Computed values

compound	symmetry	case	method	average volume per atom [Å^3/atom]
HgCdS2	P3m1	-	PBEsol	25
CdZnSSe	P3m1, #156	-1.2% [0001] uniaxial strain	LDA	23